compound  space group  case  method  remark  result
Ti2TaMo3  No. 65  +2% isotropic strain within the (001) plane  EAM (force field)  -  elastic strain energy 13.39 meV per atom; mean in-plane stress (negative in compression) 6.222 GPa
Hf3Ti2Ga3  No. 193  +0.8% isotropic strain within the (0001) plane  PET-OMat-S (machine-learned potential)  -  elastic strain energy 2.119 meV per atom; mean in-plane stress (negative in compression) 2.273 GPa
CoNi3Si4  No. 146  -1.5% isotropic strain within the (0001) plane  MACE-MPA-0 (machine-learned potential)  -  elastic strain energy 5.084 meV per atom; mean in-plane stress (negative in compression) -5.043 GPa
FeCo6Pt7  No. 123  -0.5% isotropic strain within the (001) plane  EAM (force field)  -  elastic strain energy 0.332 meV per atom; mean in-plane stress (negative in compression) -0.830 GPa
Ba2ZnBi2  No. 72  -1.5% isotropic strain within the (010) plane  PBEsol+D3(BJ)  -  elastic strain energy 4.920 meV per atom; mean in-plane stress (negative in compression) -1.554 GPa
W2ReO9  No. 65  under uniaxial strain of +1.5% in the [100] direction, other dimensions fixed  PET-OMAD-S (machine-learned potential)  -  elastic strain energy 3.707 meV per atom; longitudinal stress in uniaxial tension (+) or compression (−) 5.770 GPa
ScPb2NbO6  No. 25  uniaxial [010] strain of -0.8%  MACE-MPA-0 (machine-learned potential)  -  elastic strain energy 0.418 meV per atom; longitudinal stress in uniaxial tension (+) or compression (−) -1.146 GPa
KRb3Ni2O4  No. 38  +1.2% isotropic strain within the (001) plane  HSE06 hybrid DFT  doubtful: it includes the strain energy of another functional's geometry  elastic strain energy 2.609 meV per atom
K2PtH6  No. 225  under biaxial strain of +2.4% in the (110) plane, other dimensions fixed  DFT (PBE)  -  elastic strain energy 0.552 meV per atom; mean in-plane stress (negative in compression) 0.861 GPa
Rb3TiF7  No. 127  +0.5% isotropic strain within the (001) plane  DFT (PBE)  -  elastic strain energy -0.068 meV per atom; mean in-plane stress (negative in compression) 0.151 GPa
PdAuSn8  No. 21  -0.75% isotropic strain within the (001) plane  DFT (PBE)  -  elastic strain energy 1.033 meV per atom; mean in-plane stress (negative in compression) -0.774 GPa
SiGe3  No. 156  +2% isotropic strain within the (0001) plane  GFN1-xTB (tight binding)  -  elastic strain energy 8.760 meV per atom; mean in-plane stress (negative in compression) 2.816 GPa